polar orthorhombic (Pca21) HfO2 with La on 6.25% of the cation sites and H on 3.12% of the anion sites (stress-free, one quasi-random Hf30La2O62H2 cell) was studied in DFT-LDA (remark: not checked against measurements), where its Hill bulk modulus equals 222 GPa and its Hill shear modulus equals 110 GPa.
tetragonal (P42/nmc) HfO2 with Si on 6.25% of the cation sites and Sn on 6.25% of the cation sites (stress-free, one quasi-random Hf28Si2Sn2O64 cell) was studied in r2SCAN+rVV10 (remark: not checked against measurements; the tetragonal cell is distorted, and is tetragonal only on average), where its Hill bulk modulus equals 206 GPa and its Hill shear modulus equals 55 GPa.
lanthanum and vanadium co-doped HfO$_{2}$, monoclinic P21/c polymorph, 6.25% and 6.25% of cation sites respectively (0 GPa, Hf$_{28}$La$_{2}$V$_{2}$O$_{64}$ quasirandom supercell, single configuration) was studied in r2SCAN+rVV10 (remark: not checked against measurements), where its Hill bulk modulus equals 193 GPa and its Hill shear modulus equals 78 GPa.
polar orthorhombic (Pca21) Hf0.5Zr0.5O2 with Ca on 3.12% of the cation sites, compensating vacancies on 1.56% of the O sites and uncompensated vacancies on 1.56% of the O sites (stress-free, one quasi-random Zr16Hf15CaO62 cell) was studied in r2SCAN+rVV10 (remark: not checked against measurements), where its Hill bulk modulus equals 216 GPa and its Hill shear modulus equals 105 GPa.